Computed values

r2SCAN run on TiPdZn in I4mm finished: density of states at the Fermi level = 0.46 per eV per atom
r2SCAN run on ScNi5As in P4/mmm finished: density of states at the Fermi level = 0.25 per eV per atom
r2SCAN run on NbPd12Cu6 in R-3 finished: density of states at the Fermi level = 0.37 per eV per atom
r2SCAN run on Mn2Rh6B in Fm-3m finished: density of states at the Fermi level = 0.72 per eV per atom
r2SCAN run on ScCoNiP2 in I-4m2 finished: density of states at the Fermi level = 0.43 per eV per atom
r2SCAN run on Mn3S4 in Fd-3m finished: density of states at the Fermi level = 0.49 per eV per atom
r2SCAN run on Hf4AgIn5 in P4/mmm finished: density of states at the Fermi level = 0.50 per eV per atom
r2SCAN run on Ca2YSnO in P4/mmm finished: density of states at the Fermi level = 0.49 per eV per atom
r2SCAN run on rocksalt zirconium carbide finished: density of states at the Fermi level = 0.13 per eV per atom
r2SCAN run on CoRuZnGe in F-43m finished: density of states at the Fermi level = 0.27 per eV per atom
r2SCAN run on BaSrPd2P2 in P-3m1 finished: density of states at the Fermi level = 0.50 per eV per atom
r2SCAN run on Y6Al2Bi in Immm finished: density of states at the Fermi level = 0.67 per eV per atom
r2SCAN run on MnCu4Zn3 in R-3m finished: density of states at the Fermi level = 0.34 per eV per atom
r2SCAN run on ZrTiZn6 in P-6m2 finished: density of states at the Fermi level = 0.53 per eV per atom
r2SCAN run on NaFeVSe3 in P2_1/m finished: density of states at the Fermi level = 0.17 per eV per atom
r2SCAN run on U3Ru4Al12 in P6_3/mmc finished: density of states at the Fermi level = 0.47 per eV per atom